First-principles data

Q: What does r2SCAN give for tetragonal ZnBeO2 (I-42d, no. 122)?
A: The calculated density is 4.91 g/cm3, the energy relative to the most stable decomposition products is 43 meV per atom and the cohesive energy Ec is 4.98 eV atom⁻¹.

Task: estimate the r2SCAN result for hexagonal LiCd3 (P63/mmc, no. 194).
Answer: r2SCAN resistivity of a square wire of width 8 nm at room temperature, including any spin-orbit correction 20.3 μΩ cm, electron Drude lifetime τD at room temperature from r2SCAN, with spin–orbit correction if any 12.9 fs, phonon contribution to the resistivity at 77 K from Ziman's formula with the r2SCAN functional and any spin-orbit coupling (SOC) correction 1.47 μΩ cm, ħω_p (r2SCAN, incl. any SOC correction) 7.07 eV, phonon-limited TCR at room temperature (r2SCAN, including any SOC correction) 0.353 % per K and resistivity anisotropy ρ_max/ρ_min 1.09

Task: estimate the r2SCAN result for MgIn2N2 (R-3m).
Answer: calculated bandgap energy 0.59 eV

Q: What does r2SCAN give for monoclinic CaMg5O6 (C2/m, no. 12)?
A: The calculated bandgap energy is 5.31 eV.

Task: estimate the r2SCAN result for orthorhombic lithium orthothioborate (Pnma, no. 62).
Answer: incompressibility 28 GPa

Task: estimate the HSE06 result for La2ZnO4 (P42/ncm).
Answer: calculated smallest direct gap 3.26 eV, bandgap calculated with spin–orbit coupling (SOC) 3.26 eV, calculated density 6.87 g/cm3 and energy relative to the most stable decomposition products 89 meV per atom

Q: What does G0W0 from r2SCAN give for calcite-type indium(III) borate?
A: The fast impact-ionisation onset E_onset (electrons, G0W0) is 13.5 eV, the calculated G0W0 band gap used for the impact ionization rates is 5.66 eV, the onset of fast hole impact ionization (II) in one-shot GW is 12.3 eV and the one-shot GW lifetime of electrons 15 eV above the bottom of the conduction band is 4.79 fs.
In experiments on InBO3 (R-3c), the band gap is 5.3 eV (calcite type, powder).

Task: estimate the the Boltzmann equation for a metal (r2SCAN, scaled by Ziman's formula, with PBEsol's spin-orbit correction) result for hexagonal Hf2SnP (P63/mmc, no. 194).
Answer: phonon contribution to the resistivity at 77 K from Ziman's formula with the r2SCAN functional and any spin-orbit coupling (SOC) correction 13.04 μΩ cm

Task: estimate the r2SCAN, from the Fermi surface result for tetragonal YCo2B2C (I4/mmm, no. 139).
Answer: directionally averaged Drude plasma energy 3.19 eV

Task: estimate the derived from displacements and Berry phases for the dielectric response (r2SCAN+U) result for BiNiO3 (P-1).
Answer: average frequency ω_avg of the polar lattice vibrations 149 cm^-1

Task: estimate the Boltzmann equation in r2SCAN, with Pb's mass set to 118.7 result for monoclinic lead niobate (C2/c, no. 15) (temperature: 300, mass of: Pb, mass: 118.7).
Answer: relative coherence contribution to the lattice thermal conductivity at room temperature (BTE, r2SCAN, one element's mass changed) 15.23 %, relative weight of four-phonon processes in the scattering of heat-conducting phonons at room temperature after changing the mass of one atomic species (r2SCAN Boltzmann transport) 7.4 %, mean free path above which phonons carry half of the heat at room temperature (Boltzmann transport equation, r²SCAN, altered mass for one element) 22.5 nm, lattice thermal conductivity along the a axis at room temperature from the Boltzmann transport equation in r2SCAN with the atomic mass of one element changed 2.94 W m-1 K-1, κl,b (300 K, BTE, r2SCAN, mass substitution on one element) 3.31 W m-1 K-1 and κph ∥ c (300 K, phonon BTE, DFT-r2SCAN, modified mass for one element) 3.58 W m-1 K-1

Task: estimate the r2SCAN result for rhombohedral ordered Sr0.75Ca0.25Ge2 (R32, no. 155).
Answer: enthalpy of formation -0.49 eV atom⁻¹